Simulation summary

## Si6Ge5S (space group Cm), two dopants in close proximity
PBEsol results
remark: doubtful
defect pairing energy (negative when pairing is favourable): -1.017 eV

## Ag2CuSnSe4 (space group I-42m), neutral Ag on the Sn site (Ag_Sn), 32-atom simulation cell
r2SCAN results
DOS near EF (about ±0.4 eV): 0.564 states/eV per atom

## AlGa3P2Sb2 (space group Pm)
r2SCAN results
D_calc: 4.631 g cm⁻³
nearest-neighbor distance averaged over all atoms: 2.435 Å
lattice parameter along the a axis: 6.704 Å
b: 4.085 Å
c: 7.093 Å
cell angle beta (conventional cell): 90.14 deg

## MgCd2Y3Cu3 (space group Amm2)
LDA results
remark: doubtful: it includes the strain energy of another functional's geometry
ΔE_mix vs. P-62m MgYCu and P-62m CdYCu: -7.912 meV per atom

## HfZr2Ag (space group P4/mmm)
HSE12s results
calculated band gap: 0.00 eV

## Ba2Mg4Sn3Bi (space group P-4m2), neutral Bi on the Ba site (Bi_Ba), 30-atom cell, μi = μi(pure element)
PBEsol results
formation energy: 2.92 eV

## ordered ZnS0.25Se0.75 (space group P-4m2), substitutional As impurity at the Se site (As_Se) (site 2 of 2), 1 out of 12
HSE06 results
remark: doubtful
net μ_spin per cell: 1 μ_B

## Hf2MoRu(110) surface (space group P4/mmm), thickness t = 9.1 Å
PBEsol results
work function Φ: 4.34 eV